First-principles data

Formula; Space group; Method; Density of states within about 0.2 eV of the Fermi level [states/eV per atom]; Mean Fermi velocity [10⁵ m/s]
HgZr2Mo; P4/mmm; DFT-PBEsol; 0.787; 3.824